Simulation summary

r²SCAN+D4 gives anti-CdI2-type OTi2 [P-3m1] a G-modulus of 122 GPa and a Young modulus of 305 GPa.
r²SCAN+rVV10 gives AgCdGaTe3 [Cm] a G-modulus of 15 GPa and a Young modulus of 41 GPa.
r²SCAN+rVV10 gives MgCd7Te8 [F-43m] a G-modulus of 13 GPa and a Young modulus of 37 GPa.
r²SCAN+U gives Er8Mn3Mo5O28 [C2] a G-modulus of 83 GPa and a Young modulus of 215 GPa.
DFT (r2SCAN) gives Al3AuGe2Mg3 [P-62m] a G-modulus of 47 GPa and a Young modulus of 120 GPa.
DFT (r2SCAN) predicts that N32Si15W [R-3] has a G-modulus of 331 GPa and a Young modulus of 751 GPa.
DFT (r2SCAN) gives Mg2Sr2Zn15 [R-3m] a G-modulus of 41 GPa and a Young modulus of 102 GPa.
r²SCAN+rVV10 predicts that CdRh2O4 [Fd-3m] has a G-modulus of 41 GPa and a Young modulus of 115 GPa.
DFT (r2SCAN) predicts that AgBHg2S4 [Pmn21] has a G-modulus of 22 GPa and a Young modulus of 58 GPa.
DFT (r2SCAN) gives CoGa5Sc [P4/mmm] a G-modulus of 60 GPa and a Young modulus of 152 GPa.
DFT (r2SCAN) predicts that CdMg2Te3 [Cmc21] has a G-modulus of 13 GPa and a Young modulus of 36 GPa.
DFT (r2SCAN) gives C2LaLiN4 [P21/m] a G-modulus of 28 GPa and a Young modulus of 75 GPa.